DFT results

lutetium carbodiimide [No. 167] | r²SCAN | bulk modulus B0: 85 GPa
indium niobium molybdenum oxide InNbMoO7 [No. 29], (010) facet | band alignment in G0W0 (on r2SCAN's bands) | E_vac − E_VBM at the G0W0 level: 9.91 eV | depth of the G0W0 conduction band minimum below the vacuum level at the most stable surface: 5.82 eV
lithium copper platinum oxide LiCu5Pt6O12 [No. 10] | r²SCAN | density: 9.98 g/cm^3 | energy relative to competing phases: 23 meV atom⁻¹ | atomisation energy per atom: 4.47 eV atom⁻¹ | total density of states (TDOS) at EF: 0.35 per eV per atom
terbium gold zinc arsenide TbAuZnAs2 [No. 156] | r²SCAN (remark: 4f levels left out) | calculated energy gap: 0.00 eV
CoSn-type TlPt | r²SCAN | atomic volume: 21.9 Å3/atom
cobalt nickel arsenide CoNi3As8 [No. 148], (10-11) facet | the study of adsorption in HSE06 (starting from r2SCAN's structures) (remark: on one of two sides that nearly tie) | Cl adsorption energy (HSE06): -0.65 eV
SbBO4 [I41/amd] | r²SCAN | atomic volume: 9.0 Å3/atom
indium gallium aluminum oxide InGa6Al5O18 [No. 143] | r²SCAN | shallow-donor binding energy in the hydrogenic effective-mass approximation: 36.5 meV | donor Bohr radius: 15.6 Å | static permittivity εs in the screened Coulomb potential of a point charge: 12.5